* bare (100) surface of Si0.5Ge0.5, p(2×2) reconstructed with tilted dimers, etch step ClF3(g) → ClF (near the surface, with no covalent bond to it) + F (on 1 Ge) + F (on 1 Si) (ClF3 breaking its Cl-F bond), 1.22 nm² cell: r²SCAN+rVV10 (remark: a lower product lies off this path; one random arrangement of the alloy) change in the slab's outward dipole per simulation cell from the unreacted surface to the products before desorption -0.46 e Å
* Ge(111), with one H on each top Ge atom, etch step (*Ge)SiCl3 → *GeCl + SiCl2(g) (SiCl2 leaving), 1.25 nm² cell: r²SCAN+rVV10 Δμ per cell along the outward normal (final minus initial surface, any gaseous product removed) -0.02 e Å
* OH-covered a-SiO2 with 4.1 OH sites per nm², reaction (O)2Si(SiCl3)Cl* + H2O → (O)2Si(SiCl3)(OH)* + HCl (co-reactant's ligand exchange; following O-H* + Si2Cl6 → O-Si(SiCl3)Cl2* + HCl and then O-H* + O-Si(SiCl3)Cl2* → (O)2Si(SiCl3)Cl* + HCl; the grafted Si is bonded to two O of the surface; SiCl3 = trichlorosilyl), 1.45 nm² cell: r²SCAN+rVV10 (remark: one patch of a glass that a learned potential made) Δμz per cell (z outward, surface after the step minus surface before, any gaseous product removed) -0.12 e Å
* hydrogen-passivated Si(100)-2×1 surface with one hydrogen atom on each dimer atom, etch step (*Si)2(*SiH)Si(OCH3) + HCl(g) → (*Si)2SiCl(OCH3) + *SiH2 (HCl breaking the Si-Si dimer bond), 1.18 nm² cell: r²SCAN+rVV10 difference in outward supercell dipole between the transition state and the starting surface (TS minus surface) -0.31 e Å, Hirshfeld charge of the reacting Cl in the TS -0.21 e, Hirshfeld charge of the reacting H in the TS -0.03 e, change in the slab's outward dipole per simulation cell from the unreacted surface to the products before desorption 0.03 e Å
* (0001) surface of β-Si3N4 terminated by F (6.0 nm⁻²) and NH (6.0 nm⁻²), etch step H(g) → H (on the site's own Si), with the surface's N-Si parted (the first reaction of H• near the Si-N back bond (to *NH) of (*N)2(*NH)SiF), 1.50 nm² cell: r²SCAN+rVV10 (remark: the saddle may be that of another motion) difference in outward supercell dipole between the transition state and the starting surface (TS minus surface) -0.25 e Å
* otherwise H-covered 4H-SiC(11-20), reaction SiH3CH3(g) → SiH2CH3* + H* (dissociative adsorption; SiH2CH3 goes to the C atom and H to the Si atom) at two bonded surface atoms (bare Si and bare C), 1.07 nm² cell: r²SCAN+rVV10 transition-state shift in the cell's outward dipole with respect to the surface before the reaction step 0.32 e Å, change in the supercell's outward dipole moment upon forming the adsorbed products from the surface before the step 0.06 e Å
* clean InP(110), reaction AsH3(g) → AsH2* + H* (dissociative adsorption; AsH2 goes to the In atom and H to the P atom) at two top atoms that face each other across a trough (bare In and bare P), 1.47 nm² cell: r²SCAN+rVV10 transition-state shift in the cell's outward dipole with respect to the surface before the reaction step 0.16 e Å, change in the supercell's outward dipole moment upon forming the adsorbed products from the surface before the step -0.08 e Å